{"compound": "W2Cr2P3N", "space_group": "P3m1", "method": "r2SCAN", "density of states within about 0.4 eV of the Fermi level [states/eV per atom]": 0.473, "spin polarisation near the Fermi level [%]": -3.62, "largest spin moment on one atom [μB]": 2.784}
{"compound": "VOCl", "system": "Se substituting for Cl in a sheet, 25% Se", "method": "revPBE", "density of states within about 0.4 eV of the Fermi level [states/eV per atom]": 0.662, "spin polarisation near the Fermi level [%]": 98.03, "net spin moment of the cell [μB]": 7, "largest spin moment on one atom [μB]": 1.410}
{"compound": "BaPtP", "space_group": "P213", "system": "neutral P vacancy, 24-atom cell", "method": "PBEsol", "density of states within about 0.4 eV of the Fermi level [states/eV per atom]": 0.414}
{"compound": "orthorhombic Sn4SiGe5", "space_group": "Imm2, orthorhombic", "system": "Sb at the Sn position (site 2 of 4), 25% Sb", "method": "PBE", "density of states within about 0.4 eV of the Fermi level [states/eV per atom]": 0.262}
{"compound": "Si2GeC", "space_group": "P-4m2", "method": "GFN1-xTB (tight binding)", "density of states within about 0.4 eV of the Fermi level [states/eV per atom]": 0.109}
{"compound": "rhombohedral Li2AuAlAs2", "space_group": "R3m, rhombohedral", "method": "WC", "density of states within about 0.4 eV of the Fermi level [states/eV per atom]": 0.110}
{"compound": "orthorhombic RhCo4", "space_group": "Immm, orthorhombic", "method": "r²SCAN+rVV10", "density of states within about 0.4 eV of the Fermi level [states/eV per atom]": 0.834, "spin polarisation near the Fermi level [%]": -62.61, "largest spin moment on one atom [μB]": 1.963}
{"compound": "trigonal SnGe", "space_group": "P3m1, trigonal", "system": "As at the Ge position (site 2 of 3), 1 in 12", "method": "r2SCAN", "density of states within about 0.4 eV of the Fermi level [states/eV per atom]": 0.172}